Calculated properties

When an As dangling bond (backed by two Ga and one In) with O in place of the As near the interface of Al2O3 on In0.5Ga0.5As(110) (0.6 Å into the In0.5Ga0.5As from interface 1, the upper (110) face of In0.5Ga0.5As against Al2O3) is calculated with DFT-r2SCAN (remark: one site in one model; shallow levels aren't counted), the equilibrium defect charge state across the full band gap of In<sub>0.5</sub>Ga<sub>0.5</sub>As is 0.00 e.